Calculations on O-site C paired with Li in an interstitial position in α-quartz SiO2 (P3221, no. 154) (total spin moment of 1 μB in the +2 charge state and 2 μB in the +1 charge state, with a metastable structure in the +2 charge state) with r2SCAN (remark: one charge is never the lowest (negative U); it has rearranged away from the named sites; the pair isn't bound at some charges; one vibration describes it poorly; such barriers missed their lab check, and real ones can be far lower) yield a classical barrier for hole capture at charge state +1 (configuration-coordinate diagram) of 0.36 eV.